compound  case  functional  remark  calculated electronic band gap (counting any defect levels) [eV]
Pca2₁ HfO2 with Sc on 9.38% and P on 9.38% of the cation sites  stress-free, one quasi-random Hf26Sc3P3O64 cell  HSE06 on r2SCAN+rVV10 geometries  not checked against measurements  5.60